A freestanding sheet of MoSSe (bilayer, one layer rotated by 180°, S at the hollow site) was studied in vdW-DF-C09, where its interlayer binding energy of the bilayer equals 0.466 J m-2. A freestanding sheet of BiAsSe2Te (double layer, interlayer rotation 180°, Te at the Se top site) was studied in PET-OMat-S+D3(BJ) (machine-learned potential), where its interlayer binding energy of the bilayer equals 0.210 J m-2.